We ran DFT-r2SCAN on LuInV2O8 in I-4 and found that its density is 6.462 g/cm³, its mean distance to the nearest neighbour is 1.816 Å, its lattice constant a is 4.935 Å, its lattice constant c is 10.97 Å, its mean distance from Lu to its 8 nearest neighbours is 2.309 Å and its mean distance from In to its 8 nearest neighbours is 2.293 Å.